1. a-WO₃ surface (4.1 OH nm⁻²) representing the native oxide of tungsten, H2 adsorbed, supercell area of 1.46 nm²: r2SCAN+rVV10 (remark: one patch of a glass that a learned potential made) nearest molecule-to-surface H-H distance 2.03 Å, net QTAIM (Bader) charge of the adsorbed species 0.01 e
2. adsorbed RuOF₃ on Ru(0001): optB88-vdW//rev-vdW-DF2 (remark: the same calculation in rev-vdW-DF2 missed its lab check on binding energies) free energy of adsorption with harmonic vibrational contributions at 200 °C and 10 Pa -3.10 eV, free energy of adsorption with harmonic vibrational contributions at 300 °C and 10 Pa -2.80 eV, free energy of adsorption with harmonic vibrational contributions at 400 °C and 10 Pa -2.50 eV
3. 5-atom Ir nucleus on low-cristobalite SiO₂(101) covered with 4.9 Si-CH₃ moieties per nm², most favorable adsorption geometry found, cluster unreacted with the surface: rev-vdW-DF2 (remark: the same calculation in r2SCAN+rVV10 missed its lab check; rests on an intact structure that is metastable against reacting with the surface) binding energy per atom relative to isolated adatoms (positive = bound) 3.72 eV, energy to remove one atom from the cluster as an isolated adatom 4.09 eV, energy per atom relative to the bulk metal 3.53 eV, E_b = (E_slab + n E_atom − E_cluster/slab)/n 4.18 eV, energy cost of dividing into two surface-bound clusters with 3 and 2 atoms 4.40 eV
4. hydrogen interstitial close to the amorphous SiO₂/amorphous InGaZnO₄ interface, on the a-SiO₂ side, 0.3 Å from interface 2, bonds: 1 O at charge +1, 1 In and 1 Zn at charge -1: HSE06 hybrid DFT (remark: one site in one model; one charge is only metastable; the H stays a proton, with its electrons on the stack's own atoms; a charge may be bound only by the small cell; this method missed its lab check; includes rebonding) vertical CTL (-1 → 0) referenced to the VBM of a-InGaZnO₄ 0.10 eV, reorganization energy in the final charge state, q = -1 → 0 3.26 eV, configuration-coordinate difference ΔQ between the 0 and -1 charge states 10.9 amu^½ Å